Compound; Symmetry; Method; Remark; Maximum local moment m_max [Bohr magnetons]; Magnetization [T]; Fermi-level spin polarization magnitude [%]
NaCa14B5N15; P4/m; r2SCAN meta-GGA; the magnetic order is undecided; 0.69; 0.01; 26